Simulation summary

Q: What does PET-OMat-S (machine-learned potential) give for Nb4Co3 (P6/mmm)?
A: The c$_{44}$ is 58.51 GPa, the Poisson's ratio (Voigt–Reuss–Hill average) is 0.300, the longitudinal acoustic velocity (polycrystalline average) is 5.862 km s⁻¹, the polycrystalline transverse sound velocity is 3.132 km s⁻¹ and the Debye temperature from elastic constants is 424.5 K.